First-principles data

Crystal, Case, Functional, Remark, Result
amorphous In-Ga-Zn-O (In:Ga:Zn = 4:1:1), "O atom (bonded to 3 In at 2.05 to 2.15 Å), quenched sample no. 2, free of defects", HSE06 on r²SCAN geometries, such values missed their lab check; a learned potential made the glass, ¹⁷O NMR quadrupolar coupling parameter C_Q 5.42 MHz
low-density non-crystalline InGaZnO4 (mass density 5.53 g/cm³), "O atom (bonded to 2 In and 2 Ga; 3.37 Å from the defect) at an O vacancy (charge +2; the missing O was bonded to 2 In and 1 Ga; nearest metals In at 2.4 Å, In at 2.5 Å, Ga at 2.9 Å, Ga at 3.0 Å and Zn at 3.1 Å)", LAK on r²SCAN geometries, such values missed their lab check; a learned potential made the glass, ¹⁷O NMR quadrupolar coupling parameter C_Q 3.05 MHz
a-Ga2O3, "O atom (bonded to 2 Ga; to 3 Ga without the defect; 1.59 Å from the defect) at interstitial H (charge -1; as a hydroxyl; nearest metals Ga at 2.2 Å, Ga at 2.7 Å, Ga at 3.0 Å, Ga at 3.2 Å and Ga at 3.3 Å)", DFT-r2SCAN, "such values missed their lab check; a learned potential made the glass; metals trap two of the electrons, and in HSE06 such forms are almost never as stable as charge +1; includes a lasting rearrangement of the glass", ¹⁷O NMR quadrupolar coupling parameter C_Q 4.46 MHz; electric field gradient asymmetry parameter 0.45
amorphous In-Ga-Zn-O (In:Ga:Zn = 2:1:1), "O atom (bonded to 1 In, 1 Ga and 1 Zn; 2.94 Å from the defect) at an O vacancy (charge 0; the missing O was bonded to 2 In and 2 Zn; nearest metals Zn at 1.6 Å, In at 1.9 Å, In at 2.2 Å, Zn at 2.4 Å and In at 3.5 Å)", HSE06 on r²SCAN geometries, such values missed their lab check; a learned potential made the glass, ¹⁷O NMR quadrupolar coupling parameter C_Q 5.09 MHz
amorphous gallium zinc oxide with an atomic Ga:Zn ratio of 1:5, "O atom (bonded to 4 Zn; 3.25 Å from the defect) at interstitial H (charge -1; as a hydroxyl; nearest metals Zn at 2.4 Å, Zn at 2.4 Å, Zn at 2.6 Å, Zn at 2.6 Å and Zn at 3.3 Å)", HSE06 on r²SCAN geometries, "such values missed their lab check; a learned potential made the glass; it may ionize in a larger cell; metals trap two of the electrons, and in HSE06 such forms are almost never as stable as charge +1; includes a lasting rearrangement of the glass; the sign means little, as η is near 1", ¹⁷O NMR quadrupolar coupling parameter C_Q -2.56 MHz
amorphous indium gallium oxide with an atomic In:Ga ratio of 2:1, "O atom (bonded to 3 In and 1 Ga; to 4 In without the defect; 2.70 Å from the defect) at interstitial H (charge -1; as H on metal; nearest metals In at 1.9 Å, In at 1.9 Å, In at 2.8 Å, In at 3.0 Å and In at 3.3 Å)", HSE06 on r²SCAN geometries, such values missed their lab check; a learned potential made the glass; usually not the lowest form at this charge; includes a lasting rearrangement of the glass, ¹⁷O NMR quadrupolar coupling parameter C_Q -1.90 MHz
amorphous indium gallium oxide with an atomic In:Ga ratio of 1:2, "O atom (bonded to 3 Ga at 1.88 to 1.94 Å), quenched sample no. 1, free of defects", HSE06 on r²SCAN geometries, such values missed their lab check; a learned potential made the glass, ¹⁷O NMR quadrupolar coupling parameter C_Q 6.66 MHz
a-In2O3, "O atom (bonded to 3 In; 3.37 Å from the defect) at an O vacancy holding two H (charge 0; as two H on metals; the missing O was bonded to 4 In; nearest metals In at 2.0 Å, In at 2.1 Å, In at 2.9 Å, In at 3.2 Å and In at 3.6 Å)", LAK on r²SCAN geometries, such values missed their lab check; a learned potential made the glass; the structure isn't a minimum in HSE06, ¹⁷O NMR quadrupolar coupling parameter C_Q 5.48 MHz